| Compound | Case | Theory | Shortest interfacial O-Pt bond, adsorbate O to substrate Pt [Å] |
|---|---|---|---|
| ethanol/Pt(111) adsorption system with a clean substrate surface | undissociated, 0.94 molecules/nm² | rev-vdW-DF2 | 2.33 |